First-principles data

Formula  Symmetry  Method  Result
Pd2InSn  Imma  r2SCAN  mean atoms-in-molecules (AIM) basin volume for Pd 19.2 Å^3; mean atoms-in-molecules (AIM) basin volume for In 17.4 Å^3; mean atoms-in-molecules (AIM) basin volume for Sn 18.9 Å^3
monoclinic Na3Ac2PuSe6  C2/m  r2SCAN+rVV10  electric field gradient Vzz at Ac 9.51 ×10²¹ V/m²; EFG asymmetry parameter η at the Ac site 0.09
rhombohedral Ni3Cu  R-3m  r2SCAN  Ni magnetic moment 0.58 μB
hexagonal Mg2RuGa3  P6_3/mmc  r2SCAN  bulk resistivity times mean free path along the axis where the product is largest 19.2 ×10⁻¹⁶ Ω m²; current spin polarization 28 %
rhombohedral Lu2Zn17  R-3m  r2SCAN  ΔEf -0.24 eV per atom
orthorhombic BaLaMg2  Pmm2  r2SCAN  color coordinate L* 80; a* (CIELAB colour) 1; CIELAB b* 7; C*ab 7
orthorhombic NaAl5Ti2O12  Pbam  r2SCAN  electric field gradient Vzz at Na -1.58 ×10²¹ V/m²; EFG asymmetry parameter η at the Na site 0.40; magnitude of e²qQ/h at the Na site 3.97 MHz; position of the highest-frequency peak in the sodium NQR spectrum 2.04 MHz; electric field gradient Vzz at Ti 1.47 ×10²¹ V/m²; EFG asymmetry parameter η at the Ti site 0.13
Ni2Si  P4/nmm  r2SCAN  reflectivity for light of wavelength 450 nm 54 %; reflectivity for light of wavelength 550 nm 54 %; reflectivity for light of wavelength 633 nm 55 %; reflectivity for light of wavelength 650 nm 56 %
monoclinic KLi2Bi3Se6  C2/m  r2SCAN+rVV10  Se 4p-band center vs. VBM (occupied states) -1.83 eV
LiVCoAl  F-43m  r2SCAN shifted to the HSE06 gap  n∞ 5.36; ε∞ 28.7; refractive index at 589 nm 4.69; direct-transition absorption onset at α = 1 × 10⁴ cm⁻¹ 1.31 eV; theoretical onset–gap separation (E_onset − E_gap) 0.35 eV; direct-transition absorption onset at α = 10 × 10⁴ cm⁻¹ 1.41 eV
tetragonal Ti2Co2RhIrSi2  P-4m2  r2SCAN  magnitude of the Co spin magnetic moment with spin-orbit coupling 1.63 μB; magnitude of the Rh spin magnetic moment with spin-orbit coupling 0.30 μB; magnitude of the Ir spin magnetic moment with spin-orbit coupling 0.23 μB; spin contribution to the total magnetic moment with SOC 3.99 μB per formula unit
rhombohedral RbTl2Np3O12  R-3m  r2SCAN  electron DOS mass mde 24 m₀; conduction-band effective DOS at 300 K 3e+21 cm^-3; E_CB2 − E_CB1 0.01 eV; effective hole mass 1.7 m₀; hole DOS mass mdh 1.7 m₀; Nv at 300 K 5.4e+19 cm^-3